1. TaRh2Al (I4/mmm): PBEsol bulk modulus 238 GPa
2. cobalt(II) dicyanamide (#58), Al atom occupying a Co lattice site, site fraction 1/4: HSE12s net spin moment of the cell 2 μB, largest spin moment on one atom 0.898 μB
3. Ba$_2$LaTaO$_6$ (#148), Ce atom occupying a La lattice site, site fraction 1/4: PBEsol net spin moment of the cell 1 μB, largest spin moment on one atom 0.758 μB
4. Rb$_2$TeO$_2$F$_4$, film, in (110) orientation,, ~10 Å slab cut parallel to the {10-10} planes of the hexagonal parent structure: TASK electron affinity 1.4 eV
5. VRh$_5$ (#65): PBEsol bulk modulus 287 GPa
6. nickel(II) orthosilicate (#227), Cl atom occupying an O lattice site, site fraction 1/16: optB86b-vdW net spin moment of the cell 15 μB, largest spin moment on one atom 1.529 μB
7. Mg$_2$Rh$_2$Zn (100) (#127), d$_{slab}$ = 12.9 Å: r2SCAN+D3(BJ)-ATM surface energy 1.9 J/m2
8. FeCo$_2$ (001) (#12), d$_{slab}$ = 15.8 Å: PET-OMat-S (machine-learned potential) surface energy 2.7 J/m2
9. Zr$_2$GaC (#160), Li atom occupying a Ga lattice site, site fraction 1/7: HSE06 density of states within about 0.4 eV of the Fermi level 0.352 states/eV per atom
10. BaZn3Ga4 (P4/mmm), Cd substituting for Ga, 1 in 16: r2SCAN substitution energy 0.3 eV
11. Zr$_3$Te, film, in (110) orientation,, around 10 Å in thickness: r2SCAN work function 3.8 eV
12. Zr$_6$Mn$_7$ (10$\bar{1}$1) (#166), d$_{slab}$ = 4.2 Å: PBEsol surface energy 2.4 J/m2
13. SrBi$_2$O$_4$ (#12), Mg atom occupying a Bi lattice site (site 2 of 2), site fraction 1/8: HSE06+D3(BJ) (remark: doubtful) theoretical widest gap near the Fermi level 2.118 eV
14. Fe6CoPd5 (Immm): EAM (force field) shear modulus (Hill average) 51.72 GPa, Young's modulus (Hill average) 140.9 GPa, Poisson's ratio (Hill average) 0.362, longitudinal speed of sound in a polycrystal 4.938 km/s, transverse speed of sound in a polycrystal 2.298 km/s, elastic Debye temperature 327.0 K
15. HfV$_2$WO$_{10}$ (#75), neutral O vacancy (next to 1 V), 28-atom simulation cell, with respect to the elemental phases: HSE06 (remark: doubtful: it includes the strain energy of another functional's geometry) defect formation energy 2.8 eV
16. WRuCo$_2$ (#123), neutral B interstitial, 32-atom simulation cell, with respect to the elemental phases: SevenNet-0 (machine-learned potential) defect formation energy -0.7 eV
17. Mg6FePd5In2 (C2/m), far pair: r2SCAN+rVV10 (remark: doubtful: it includes the strain energy of another functional's geometry) interaction energy of the pair (negative for attraction) -0.006 eV
18. LaPt$_2$Ga (#62), Al atom occupying a Pt lattice site (5-fold site), site fraction 1/16: BEEF-vdW density of states within about 0.4 eV of the Fermi level 0.556 states/eV per atom
19. MgCd$_4$O$_5$ (110) (#139), d$_{slab}$ = 9.3 Å: HSE06 theoretical band gap 1.3 eV
20. trilayer nickelate La-438: PBEsol+DMFT largest lasting moment of a d shell in the paramagnet 0.485 μB, largest instantaneous moment of a d shell 1.054 μB
21. InAl$_3$PAs$_3$ (#6), neutral As vacancy (site 1 of 6), 32-site supercell: rMS-RPBEl (remark: doubtful) net spin moment of the cell 0.187 μB, largest spin moment on one atom 0.027 μB
22. Mg$_2$CdHgZn$_4$Te$_8$ (#38): HSE06 density 5.388 g/cm³, mean distance to the nearest neighbour 2.710 Å, lattice constant a 8.909 Å, lattice constant b 8.907 Å, lattice constant c 12.77 Å, mean distance from Cd to its 4 nearest neighbours 2.826 Å
23. MgYSc (100) (#129), d$_{slab}$ = 6.7 Å: v2-sregTM density of states within about 0.2 eV of the Fermi level 1.612 states/eV per atom
24. HfPtCuIn (#216), neutral O interstitial, 32-atom simulation cell, with respect to the elemental phases: MACE-MPA-0 (machine-learned potential) defect formation energy -1.9 eV